First-principles data

amorphous multicomponent oxide with In, Ga and Zn cations in a mole ratio of 5:1:3, O atom (bonded to 1 Ga and 2 Zn; to 1 In, 1 Ga and 1 Zn without the defect; 2.71 Å from the defect) at interstitial H (charge -1; as a hydroxyl; nearest metals Zn at 2.3 Å, Zn at 2.4 Å, In at 2.5 Å, Zn at 2.7 Å and Ga at 2.8 Å) by r²SCAN (remark: such values missed their lab check; a learned potential made the glass; the structure isn't a minimum in HSE06; it may ionize in a larger cell; metals trap two of the electrons, and in HSE06 such forms are almost never as stable as charge +1; includes a lasting rearrangement of the glass) => ¹⁷O NMR quadrupolar coupling parameter C_Q 3.86 MHz, electric-field-gradient (EFG) asymmetry η 0.76
amorphous InGaZnO4, O atom (bonded to 1 Ga and 2 Zn; to 2 Ga and 2 Zn without the defect; 2.00 Å from the defect) at an O vacancy with one H 2.3 Å away (charge +1; as H on metal; the missing O was bonded to 1 In, 1 Ga and 2 Zn; the metals nearest to the vacant site are Ga at 2.0 Å, Zn at 2.2 Å, Zn at 2.4 Å, In at 3.0 Å and Ga at 3.1 Å) by LAK on r²SCAN geometries (remark: such values missed their lab check; a learned potential made the glass) => ¹⁷O NMR quadrupolar coupling parameter C_Q 4.87 MHz
amorphous multicomponent oxide with In, Ga and Zn cations in a mole ratio of 3:2:1, O atom (bonded to 4 In; 3.08 Å from the defect) at an O vacancy holding one H (charge -1; as H on metal; the missing O was bonded to 2 In and 1 Ga; nearest metals In at 1.9 Å, In at 2.1 Å, Ga at 2.4 Å, Ga at 3.3 Å and Ga at 3.4 Å) by HSE06 on r²SCAN geometries (remark: such values missed their lab check; a learned potential made the glass; it may ionize in a larger cell; metals trap two of the electrons, and in HSE06 such forms are almost never as stable as charge +1; the sign means little, as η is near 1) => ¹⁷O NMR quadrupolar coupling parameter C_Q 1.54 MHz
amorphous multicomponent oxide with In, Ga and Zn cations in a mole ratio of 1:1:2, O atom (bonded to 1 In, 1 Ga and 2 Zn; 2.99 Å from the defect) at interstitial H (charge +1; as a hydroxyl; nearest metals Zn at 2.4 Å, Zn at 2.4 Å, Zn at 2.5 Å, In at 2.7 Å and Zn at 2.8 Å) by r²SCAN (remark: such values missed their lab check; a learned potential made the glass; includes a lasting rearrangement of the glass; the sign means little, as η is near 1) => ¹⁷O NMR quadrupolar coupling parameter C_Q -1.46 MHz, electric-field-gradient (EFG) asymmetry η 0.99
amorphous Ga-Zn oxide (Ga:Zn = 1:5), O atom (neighbours Ga at 1.84 Å (which has 4 O), Zn at 1.90 Å (3 O), Zn at 1.95 Å (4 O); 2.86 Å from the defect) at an O vacancy (charge 0; the missing O was bonded to 4 Zn; nearest metals Zn at 1.6 Å, Zn at 1.7 Å, Zn at 1.7 Å, Zn at 2.0 Å and Zn at 3.1 Å) by r²SCAN (remark: such values missed their lab check; a learned potential made the glass) => ¹⁷O NMR quadrupolar coupling parameter C_Q 3.47 MHz, electric-field-gradient (EFG) asymmetry η 0.79
amorphous multicomponent oxide with In, Ga and Zn cations in a mole ratio of 2:3:1, O atom (bonded to 2 In and 1 Ga at 1.81 to 2.13 Å), defect-free, melt-quenched sample 6 by r²SCAN (remark: such values missed their lab check; a learned potential made the glass) => ¹⁷O NMR quadrupolar coupling parameter C_Q 5.25 MHz, electric-field-gradient (EFG) asymmetry η 0.18
amorphous In-Zn oxide (In:Zn = 1:1), O atom (bonded to 2 In and 2 Zn; 2.89 Å from the defect) at an O vacancy (charge +2; the missing O was bonded to 2 In and 2 Zn; nearest metals In at 2.4 Å, In at 2.7 Å, Zn at 2.7 Å, Zn at 2.7 Å and Zn at 2.7 Å) by LAK on r²SCAN geometries (remark: such values missed their lab check; a learned potential made the glass; the sign means little, as η is near 1) => ¹⁷O NMR quadrupolar coupling parameter C_Q -2.10 MHz
amorphous multicomponent oxide with In, Ga and Zn cations in a mole ratio of 1:4:1, O atom (bonded to 1 In and 2 Ga at 1.82 to 2.22 Å), defect-free, melt-quenched sample 4 by r²SCAN (remark: such values missed their lab check; a learned potential made the glass) => ¹⁷O NMR quadrupolar coupling parameter C_Q 4.29 MHz, electric-field-gradient (EFG) asymmetry η 0.62